First-principles data

At the HSE06 level, tetragonal Mg-La-Al compound Mg4LaAl3 (space group P4/mmm, tetragonal) (-2% biaxial strain in the (100) plane) shows a density of states within about 0.2 eV of the Fermi level of 0.305 states/eV per atom, an energy relative to the unstrained cell of 4.843 meV/atom and a mean in-plane stress, positive in tension of -1.800 GPa.

According to r²SCAN, orthorhombic Mn-Fe-Pd-Ni compound MnFe3Pd3Ni (space group Pmm2, orthorhombic) has a density of states within about 0.2 eV of the Fermi level of 0.554 states/eV per atom, a spin polarisation near the Fermi level of -54.35 % and a largest spin moment on one atom of 3.790 μB.

At the vdW-DF-C09 level, orthorhombic niobium molybdenum telluride (NbMoTe4) (space group Amm2, orthorhombic) (+1.6% uniaxial strain along [100], other dimensions held) shows a density of states within about 0.2 eV of the Fermi level of 0.593 states/eV per atom.

According to vdW-DF-cx, Y2Zn2Tl (space group P4/mbm) (remark: doubtful) has a density of states within about 0.2 eV of the Fermi level of 0.717 states/eV per atom.

At the r²SCAN level, MgZr2Mo (space group P4/mmm) (+2.25% uniaxial strain along [001], other dimensions held) shows a density of states within about 0.2 eV of the Fermi level of 0.925 states/eV per atom, a mean Fermi velocity of 3.139 10⁵ m/s, an energy relative to the unstrained cell of 2.394 meV/atom and a uniaxial stress, positive in tension of 1.666 GPa.

At the TASK level, Zr4TiIn5 (space group P4/mmm) shows a density of states within about 0.2 eV of the Fermi level of 0.581 states/eV per atom.

At the PBEsol level, rhombohedral Co-Fe-Ni compound Co2Fe3Ni2 (space group R3m, rhombohedral) (on the lattice of Co2Pd3Ni2) shows a density of states within about 0.2 eV of the Fermi level of 1.294 states/eV per atom, a spin polarisation near the Fermi level of -73.75 % and a largest spin moment on one atom of 2.757 μB.

At the optPBE-vdW level, cubic lanthanum indium carbide (La6In2C) (space group Fm-3m, cubic) (at 6 GPa) shows a density of states within about 0.2 eV of the Fermi level of 0.958 states/eV per atom.

At the r²SCAN level, CaMg3La2Pt4 (space group C222) shows a density of states within about 0.2 eV of the Fermi level of 0.506 states/eV per atom.

According to optB88-vdW, Sn5Ge4Si (space group Cm) has a density of states within about 0.2 eV of the Fermi level of 0.057 states/eV per atom.

According to r²SCAN, tetragonal calcium iron tantalum oxide (Ca2FeTaO6) (space group P4/mmm, tetragonal) has a density of states within about 0.2 eV of the Fermi level of 0.121 states/eV per atom and a spin polarisation near the Fermi level of -60.71 %.

According to BLYP, trigonal palladium platinum zinc telluride (PdPtZnTe6) (space group P312, trigonal) (on the lattice of PdPtNiTe6) has a density of states within about 0.2 eV of the Fermi level of 0.463 states/eV per atom.

At the PBEsol level, orthorhombic Ti-Sn compound Ti3Sn (space group Pmmn, orthorhombic) (+2% uniaxial strain along [001], other dimensions held) shows a density of states within about 0.2 eV of the Fermi level of 1.117 states/eV per atom, an energy relative to the unstrained cell of 3.989 meV/atom and a uniaxial stress, positive in tension of 4.009 GPa.

According to rVV10, trigonal manganese rhodium germanide (Mn2Rh3Ge) (space group P-3m1, trigonal) has a density of states within about 0.2 eV of the Fermi level of 0.295 states/eV per atom, a spin polarisation near the Fermi level of 74.52 %, a shear modulus (Hill average) of 82.90 GPa, a Young's modulus (Hill average) of 216.3 GPa, an elastic constant C11 of 307.9 GPa and an elastic constant C12 of 134.3 GPa.

According to HSE06, tetragonal Y-Ag-Ga compound YAg2Ga2 (space group I4/mmm, tetragonal) (at 7.5 GPa) has a density of states within about 0.2 eV of the Fermi level of 0.374 states/eV per atom.

According to r²SCAN, Ni5PbAs (space group P4/mmm) has a density of states within about 0.2 eV of the Fermi level of 0.635 states/eV per atom.